Calculated properties

Q: What does rev-vdW-DF2 give for SiH2I2* dissociation to SiH2I* + I* on the (10-12) face of Si-terminated TaSi2 carrying 7.9 CH3 per nm² (slab area 1.53 × 10⁻¹⁴ cm² per cell) (remark: the layer has a lower arrangement that the search missed; the surface itself rearranges; a lower path, on which other bonds change too, may exist; the barrier may be too low, as DFT didn't follow the whole path)?
A: The stretched I-Si bond length in the TS geometry (bond breaking) is 3.27 Å, the ν_imag of the transition state (magnitude, slab frozen) is 24 cm^-1, the net Bader charge on the adsorbate in the activated complex is -0.65 e and the zero-point energy contribution to the forward activation barrier is -0.03 eV.